Simulation summary

When oxygen vacancies in zinc indium gallium oxide ZnInGaO4 in R3m (ordered model, O site with 3 Ga and 1 Zn nearest neighbors, neutral defect density 1e20 cm⁻³, at 300 K in the relaxation time approximation) is calculated with HSE06 (partly with r²SCAN force constants) + T-matrix and Boltzmann transport (remark: the same calculation in r2SCAN missed its lab check; the real, disordered material conducts heat much less well; a lower structure may have been missed; this charge state may not be the stable one), the phonon frequency (below which 50% of the heat is carried) is 1.5 THz and the phonon mean free path (below which 50% of the heat is carried) is 240 nm.

We ran ωB97M-V/SMD//B3LYP-D4 with 12 explicit outer waters plus a DLPNO-CCSD(T) correction found without them on [Cd(C2H3N3)(H2O)5]²⁺(aq) ⇌ [Cd(C2H2N3)(H2O)5]⁺(aq) + H⁺(aq) (ligand, in any protonation state: 1,2,4-triazole) (remark: the same calculation in ωB97M-V/SMD missed its lab check; the method's mean absolute error on like measurements is 1.9 log units) and found that its pKa at 25 °C is 7.2.

We ran r²SCAN ΔSCF on r²SCAN+rVV10 geometries on a C atom (bonded to 3 H and N; one of 2 alike) of intact adsorbed 1,3-dimethylimidazol-2-ylidene on a-SiO2 with OH coverage of 4.1 nm⁻² (adsorbed at a surface density of 0.69 × 10¹⁴ per cm²) (remark: not checked against measurements; one small patch, and a learned potential made the glass; the surface is metastable, as it has a lower form; at best metastable, as a reacted form is lower) and found that its core-level C 1s binding-energy shift (relative to C bonded to 3 H and N in gaseous IMe) is 0.48 eV, its initial-state part of the C 1s shift (relative to C bonded to 3 H and N in gaseous IMe) is 1.22 eV and its final-state (screening) part of the C 1s shift (relative to C bonded to 3 H and N in gaseous IMe) is -0.74 eV.

We ran optB88-vdW//r²SCAN+rVV10 on H2O adsorbed on a full inhibitor layer of bis(dimethylamino)dimethylsilane (bound by SiMe2(NMe2)2 → SiC6H17N2* + ½ H2; 1.9 per nm²) on bare Ru(0001) surface (1.57 nm² supercell) (remark: r2SCAN+rVV10 missed its lab check on layers' densities and losses; the reference surface relaxed to a lower form) and found that its molecular adsorption energy (negative if bound) is -0.38 eV.

We ran HSE06 on a C–N defect pair (CAl–NO) in alpha-Al2O3 (charge-state-specific ground-state geometry) (remark: not checked against measurements) and found that its transition level above the valence band top at a hydrostatic volume change of -1.5% (0/-2) is 5.545 eV, its transition level above the valence band top at a hydrostatic volume change of +1.5% (0/-2) is 5.305 eV, its transition level above the valence band top at -2% biaxial strain in the (001) plane (0/-2) is 5.719 eV, its transition level above the valence band top at +2% biaxial strain in the (001) plane (0/-2) is 4.894 eV, its transition level above the valence band top at -1% strain under uniaxial stress along [100] in the most favourable orientation (0/-2) is 5.452 eV and its transition level above the valence band top at +1% strain under uniaxial stress along [100] in the most favourable orientation (0/-2) is 5.321 eV.

We ran r²SCAN+rVV10 on polar Pca21 ZrO2 containing 6.25 La atoms per 100 cation sites and 1.56 compensating vacancies per 100 O sites (dopants successively filling adjacent cation sheets normal to [001]) (uniform switching with interconversion of polar and spacer layers, Zr30La2O63 supercell, no external stress) (remark: not checked against measurements) and found that its switching barrier is 42.5 meV per formula unit, its energy of the reversed state relative to the start, with the dopants left in place is 13.4 meV per formula unit and its spontaneous polarization (half the charge switched along c) is 49.9 μC/cm².

We ran r2SCAN on an In atom (bonded to 5 O; to 6 O without the defect; 2.38 Å from the defect) at an O vacancy holding one H (charge -1; as H on metal; the missing O was bonded to 2 In and 1 Ga; nearest metals Ga at 1.7 Å, In at 2.3 Å, In at 2.4 Å, Ga at 3.1 Å and In at 3.2 Å) in In-Ga-O in the amorphous phase (In:Ga at. ratio 1:1) (remark: not checked against measurements; a learned potential made the glass; metals trap two of the electrons, and in HSE06 such forms are almost never as stable as charge +1; without the cell's charged background, about 0.2 eV higher per unit of positive charge; with the core hole its sign may differ) and found that its initial-state In 1s binding-energy shift (relative to its element's mean in the defect-free film) is -0.01 eV and its initial-state In 1s binding-energy shift (relative to the same atom without the defect) is 0.04 eV.

When SiH2F2(ads) on Mo(321) is calculated with rev-vdW-DF2 (remark: some starts fell apart, so it may be short-lived), the zero-point energy change on adsorption is -0.07 eV, the net Bader charge on the adsorbate is -0.72 e, the work function change on adsorption (one adsorbate per 1.11 nm²) is 0.35 eV and the highest harmonic wavenumber of the adsorbate is 1514 cm-1.

When Al-terminated Al3Ti(110) slab with adsorbed cyclo[CH2CH2CHCHCH] is calculated with rev-vdW-DF2, the net Bader charge on the adsorbate is -0.81 e, the work function change on adsorption (one adsorbate per 1.4 nm²) is -0.27 eV and the highest harmonic wavenumber of the adsorbate is 3072 cm-1.

We ran HSE06 on r²SCAN geometries on an O atom (bonded to 2 In, 1 Ga and 1 Zn at 1.90 to 2.26 Å) in amorphous mixed oxide of indium, gallium and zinc in the atomic proportions 2:1:2 (quenched structure 4, no defects) (remark: such values missed their lab check; a learned potential made the glass) and found that its quadrupole coupling C_Q of ¹⁷O is 1.03 MHz.

We ran HSE06 on an O vacancy in the near-interface region of crystalline monoclinic HfO2(001) on amorphous SiO2 (0.2 Å into the monoclinic HfO2 from interface 1, at a site bonded to 2 Hf + 1 Si) (remark: one site in one model) and found that its net spin moment (charge state -1) is 1 μB, its shortest distance across the vacancy, Si-Hf (charge state -1) is 2.90 Å and its largest Hirshfeld spin of one atom, on Hf (charge state -1) is 0.33 μB.

When Ti_Ru substitution at the Σ3 (111)[1-10] STGB in CsCl-type RuAl (solute concentration per unit boundary area: 1.62 nm⁻²) is calculated with RPBE (remark: not checked against measurements), the segregation energy from the same sort of site in bulk RuAl (negative if bound) (most stable site) is -0.66 eV.

When SF6/CoSi2(111), clean surface, Si-Co-Si trilayer termination (coverage 0.91 per nm², reacted: split into SF3 (on Co) and 3 × F (on Si), 3 S-F bonds opened) is calculated with rev-vdW-DF2 (remark: not checked against measurements; other products may be lower), the reactive adsorption energy from the gas (negative if exothermic) is -5.22 eV.

When the removal of one fluorine atom from an isolated RuOF2 molecule to leave RuOF is calculated with B2GP-PLYP-D3(BJ)//ωB97X-D3(BJ) (remark: not checked against measurements; a ground state's spin is unsure; spin-contaminated), the bond dissociation energy at 0 K is 4.28 eV.

We ran r²SCAN+rVV10 on a silicon dangling bond back-bonded to three oxygen atoms near the interface of SiO2 with Si0.75Ge0.25(110) coherently strained to Si (4.3 Å into the amorphous SiO2 from interface 2, total charge 0, reaction: Si• + H2 → Si-H + H) (remark: one path at one site in one model; the products have a lower arrangement; the same calculation in HSE06 missed its lab check) and found that its reverse barrier is 0.05 eV.

When the band of the antisymmetric deformation of GeH3 bonded to Ge (mixed with the antisymmetric deformation of GeH3 bonded to Si; 3 modes per cell) at the reacting site after the step Ge2H6(g) → GeH3* + GeH3* (at neighbouring atoms of two dimers in one row (bare Si and bare Ge)) on Si(001)-2×1 with all other surface sites capped by H (cell area 2.4 nm²) is calculated with rev-vdW-DF2 (remark: not checked against measurements; the product may have lower forms), the infrared intensity (per cell, field normal to the surface) is 2.6 km/mol.